First-principles data

formula & case & method & remark & d$_{min}$(C–Mo), adsorbate C to surface Mo [Å] & d$_{min}$(O–Mo), adsorbate O to surface Mo [Å] & r(C–H) within the adsorbate [Å] & r(C–O) within the adsorbate [Å] & r(O–H) within the adsorbate [Å] \\
\hline
CHOH adsorbed on Mo(321) precovered with 1.8 acac per nm² & 1.67 nm² cell, acac: acetylacetonate & rev-vdW-DF2 & the layer has a lower arrangement that the search missed & 2.10 & 2.30 & 1.10 & 1.46 & 0.99 \\